Sn2ScKO6 in Amm2; GGA-PBE; V/N: 14 Å^3/atom
Ru2LaNaO6 in Imm2; MACE-MPA-0 (machine-learned potential); V/N: 12 Å^3/atom